An In atom (bonded to 3 C, and to O of the surface) of intact adsorbed InMe3 on α-quartz SiO2(10-10) with 7.6 vicinal silanols per nm² (coverage 0.76 per nm²) was studied in PBEsol ΔSCF on r2SCAN+rVV10 geometries (remark: its lab check passed, but had no case like this; its calibration, in a metal, may not carry over), where its EB(In 3d5/2) (adsorbate-free surface E_vac = 0, calibrated to one experimental line) equals 449.52 eV.

Rh(Me-amd) adsorbed on Si-terminated MnP-type RhSi(011) (axes b < a < c) precovered with 15.2 Si per nm² (1.58 nm² cell, Me-amd: N,N'-dimethylacetamidinate) was studied in optB88-vdW//rev-vdW-DF2 (remark: the same calculation in rev-vdW-DF2 missed its lab check on clean surfaces), where its E_form using solid Rh and CH₄, NH₃ and H₂ gases as references equals 1.76 eV and its E_ads − E_ads(clean surface), positive if weaker equals -1.07 eV.

Within rev-vdW-DF2, SiH₃N(CH₃)₂* scission to SiH₂N(CH₃)₂* + H* on Si-terminated IrSi (011) (axis convention b < a < c) precovered by 19.1 Ir nm⁻² (in-plane cell area 1.57 nm²) (remark: this method missed its lab check on clean surfaces' barriers; the saddle is mainly another motion than the bond's breaking) is found to have an Ea,app (from the gas-phase reactant) of -1.54 eV.

Within RPBE//rev-vdW-DF2, the reaction SiClF* → SiF* + Cl* on Co/Si-terminated CoSi2(110) is found to have an activation barrier relative to the adsorbed reactant of 0.38 eV.

Fe substituting for B in c-boron nitride (net charge +1 e) was studied in r2SCAN meta-GGA (remark: such values missed their lab check), where its mean initial-state N 1s binding energy shift of 4 atoms at 1.7 Å from the defect centre, relative to the pristine crystal equals 1.25 eV.

Within RPBE//r2SCAN+rVV10, the reaction 1/2 Cl2(g) → Cl(surface) on Cl adsorbed on clean Pd(100), coverage 0.8 nm⁻² (surface area of 1.21 nm² per cell) (remark: r2SCAN+rVV10 missed its lab check; its electronic state is in doubt; r2SCAN+rVV10's magnetism here may be an artefact) is found to have a mean ΔE_rxn from zero up to this coverage of -1.55 eV.

subsurface F_i in ZrSi₂(021) (Si termination) (lattice axes ordered c < a < b, 1.6 F/nm², most favourable site in the top 2.58 Å) was studied in r2SCAN+rVV10 on rescaled rev-vdW-DF2 geometries (remark: the same calculation in rev-vdW-DF2 missed its lab check on pure metals), where its energy change on inserting one F atom into the solid from gaseous HF with evolution of ½ H₂ gas (negative if energy is released) equals 0.95 eV and its ΔE vs. F(ads) equals 2.50 eV.

Within HSE06 hybrid DFT, the Ge-La pair (Ge_Al–La_Al) in sapphire (alumina) (charge 0, spin 1/2, about C1 symmetry, nucleus: La with 9 O at 2.14 to 2.88 Å, part of the defect, 3.31 Å from the atom with the most spin) (remark: this charge is never the stable one) is found to have a local spin population from Voronoi analysis of 0.001 electrons and a f-orbital spin population in the atom's PAW sphere of 0.001 electrons.